Compound  System  Functional  Remark  Isotropic hyperfine coupling constant a_iso for ¹¹⁵In [MHz]  b(¹¹⁵In) (A∥ = a + 2b) [MHz]
bixbyite diindium trioxide  substitutional Mg impurity at the In site (Mg_In), charge 0, spin 1/2, on the In site with 6 O at a mean 2.19 Å, about C2 symmetry, nucleus: In with 6 O at 2.17 to 2.23 Å, 2.23 Å from the atom with the most spin, mean of 2 alike  HSE  a lower, rearranged state exists; the isotropic part lacks core polarization  -62.2  -1.53